Computed values

Crystal	Symmetry	Case	Functional	Remark	Result
PtPdSi	I-4m2	neutral Si-on-Pd antisite defect, supercell of 24 atoms	WC	-	mean density of states in a window of roughly ±0.4 eV centred on EF 0.428 states/eV per atom
Mn3Ni2Si	Fd-3m	neutral Si-on-Ni antisite, 24-atom cell	r2SCAN	-	mean density of states in a window of roughly ±0.4 eV centred on EF 0.420 states/eV per atom; spin polarization near the Fermi level -4.27 %; total magnetic moment per cell 45.34 μB; largest single-site spin moment (m_max) 3.624 μB
Ba3CaRu2O9	P-3m1	-	r2SCAN	doubtful	mean density of states in a window of roughly ±0.4 eV centred on EF 0.556 states/eV per atom
ZrAlB4	Pmmm	neutral Zr-on-Al antisite defect, supercell of 24 atoms	PBE	-	mean density of states in a window of roughly ±0.4 eV centred on EF 0.172 states/eV per atom
W3Mo2Si10	Fmmm	-	r2SCAN+rVV10	-	mean density of states in a window of roughly ±0.4 eV centred on EF 0.094 states/eV per atom
LaPd5	P6/mmm	-	PBEsol	-	mean density of states in a window of roughly ±0.4 eV centred on EF 0.725 states/eV per atom
Fe3CoNi2	P4/mmm	Zn-for-Ni substitution, 12.5% Zn-doped	PBEsol	-	mean density of states in a window of roughly ±0.4 eV centred on EF 1.043 states/eV per atom; spin polarization near the Fermi level -22.66 %; total magnetic moment per cell 38.58 μB; largest single-site spin moment (m_max) 2.503 μB
ZrTi3Si8	Cm	-	revPBE	-	mean density of states in a window of roughly ±0.4 eV centred on EF 0.278 states/eV per atom
TaSiC2	R3m	neutral Li in an interstitial position, supercell of 28 atoms	r2SCAN	-	mean density of states in a window of roughly ±0.4 eV centred on EF 0.259 states/eV per atom
L12 AgAu3	Pm-3m	-	PW91	-	mean density of states in a window of roughly ±0.4 eV centred on EF 0.284 states/eV per atom
TaNb2N3	P-6m2	neutral Ta vacancy defect, supercell of 24 atoms	PBEsol	-	mean density of states in a window of roughly ±0.4 eV centred on EF 0.277 states/eV per atom
Ta3Nb5N8	Pm	-	r2SCAN	-	mean density of states in a window of roughly ±0.4 eV centred on EF 0.166 states/eV per atom